Simulation summary

At the HSE06 level, Hf₃C₂ in P-3m1 shows a density of states within about 0.2 eV of the Fermi level of 0.469 states/eV per atom.
According to PBEsol, A15 V₃Ge in Pm-3n (uniaxial strain ε = +1.2% along [110]) has a density of states within about 0.2 eV of the Fermi level of 1.516 states/eV per atom, an energy relative to the unstrained cell of 0.146 meV/atom and a uniaxial stress, positive in tension of 1.472 GPa.
At the rVV10+SOC level, VTe₂ in P6₃mc shows a density of states within about 0.2 eV of the Fermi level of 0.899 states/eV per atom, a largest spin moment on one atom of 1.308 μB and a largest orbital moment on one atom, in size of 0.041 μB.
According to PBEsol, La₃Sb₂Te in P-3m1 has a density of states within about 0.2 eV of the Fermi level of 0.375 states/eV per atom.
At the WC level, Ag₅Cu in P4/mmm shows a density of states within about 0.2 eV of the Fermi level of 0.282 states/eV per atom.
According to HSE06+D3(BJ), ZrHfSe₂Te₂ in P2/m (lattice parameters set to ZrTiSe₂Te₂ values) has a density of states within about 0.2 eV of the Fermi level of 0.128 states/eV per atom.
At the HSE06 level, LaScGa2 in P4/mmm (-1% uniaxial strain along [001]) shows a density of states within about 0.2 eV of the Fermi level of 0.452 states/eV per atom and a mean Fermi velocity of 4.978 10⁵ m/s.
At the WC level, Sc₂NiAs in Amm2 shows a density of states within about 0.2 eV of the Fermi level of 0.647 states/eV per atom and a mean Fermi velocity of 2.649 10⁵ m/s.
At the r2SCAN+SOC level, HfMoB₂ in Amm2 shows a density of states within about 0.2 eV of the Fermi level of 0.141 states/eV per atom.
At the BLYP level, Sr6Si2N in Fm-3m shows a density of states within about 0.2 eV of the Fermi level of 0.546 states/eV per atom.
According to r2SCAN, SnGe in P-6m2 (uniaxial strain ε = -1% along [0001]) has a density of states within about 0.2 eV of the Fermi level of 0.029 states/eV per atom, an energy relative to the unstrained cell of 1.197 meV/atom and a uniaxial stress, positive in tension of -1.206 GPa.
At the r2SCAN level, Cd₂HfZn₃ in P4/mmm (lattice parameters set to Mg₂HfZn₃ values) shows a density of states within about 0.2 eV of the Fermi level of 0.280 states/eV per atom.
At the PBEsol level, SrMg₂InAl in I4mm shows a density of states within about 0.2 eV of the Fermi level of 0.551 states/eV per atom, a shear modulus (Hill average) of 11.42 GPa, a Young's modulus (Hill average) of 31.28 GPa, an elastic constant C11 of 41.99 GPa, an elastic constant C12 of 40.93 GPa and an elastic constant C13 of 33.00 GPa.
At the HSE06 level, WC-type TaC (shear strain of +3.38% between the [11-20] and [1-100] directions) shows a density of states within about 0.2 eV of the Fermi level of 0.660 states/eV per atom, a mean Fermi velocity of 4.433 10⁵ m/s, an energy relative to the unstrained cell of 8.022 meV/atom and a shear stress of 6.513 GPa.
At the r2SCAN level, Hf₄RhCu in P4/mmm (lattice parameters set to Hf₄RhAu values) shows a density of states within about 0.2 eV of the Fermi level of 0.584 states/eV per atom, a Drude plasma energy (mean over directions) of 3.696 eV, a Drude plasma energy (in the basal plane) of 4.153 eV, a Drude plasma energy (along c) of 2.547 eV, a resistivity times mean free path, ρλ (mean over directions) of 15.96 10⁻¹⁶ Ω m² and a resistivity times mean free path, ρλ (in the basal plane) of 12.69 10⁻¹⁶ Ω m².
At the r2SCAN level, Hf₂Ge in I4/mcm (shear strain of +3% between the [001] and [110] directions) shows a density of states within about 0.2 eV of the Fermi level of 0.327 states/eV per atom, an energy relative to the unstrained cell of 6.410 meV/atom and a shear stress of 3.576 GPa.